Zn2SnO4 (P4122) with Mo at 3.1×10²¹ cm⁻³ on 25% of Sn sites, neutral dopants arranged periodically, fixed undoped r2SCAN cell, without spin-orbit interaction / TASK on r2SCAN geometries (remark: not checked against measurements) / proportion of the CBM wavefunction residing on Mo: 2.9 % / exchange splitting of the conduction band minimum (minority minus majority spin): 0.043 eV